First-principles data

According to HSE06 on r2SCAN geometries, S on P's site at the In core of the 90° Shockley partial in InP (space group F-43m) (Burgers vector 1/6⟨112⟩, line along ⟨110⟩, glide plane (111), core structure: glide set, with the double-period reconstruction, one defect per 16.7 Å of line) (remark: the same calculation in r2SCAN missed its lab check in Si; includes the potential of a charged line, which depends on the cell) has a binding energy to the dislocation (positive if they attract, Fermi level 0.82 eV above the valence band) of 0.55 eV and a binding energy to the dislocation (positive if they attract, Fermi level 1.35 eV above the valence band) of 0.54 eV.